Simulation summary

| Crystal | Case | Theory | Remark | Vertical ionization energy from occupied level 15 (counted from the HOMO, degenerate levels as one) [eV] | Vertical ionization energy from occupied level 16 (counted from the HOMO, degenerate levels as one) [eV] | Vertical ionization energy from occupied level 17 (counted from the HOMO, degenerate levels as one) [eV] | Vertical ionization energy from occupied level 18 (counted from the HOMO, degenerate levels as one) [eV] | Vertical ionization energy from occupied level 19 (counted from the HOMO, degenerate levels as one) [eV] | Vertical ionization energy from occupied level 20 (counted from the HOMO, degenerate levels as one) [eV] |
|---|---|---|---|---|---|---|---|---|---|
| gaseous Hhfac | name: hexafluoroacetylacetone (enol) | G0W0@ωB97X-D3(BJ)//ωB97X-D3(BJ) | not checked against measurements | 20.9 | 22.0 | 22.7 | 24.4 | 25.3 | 26.6 |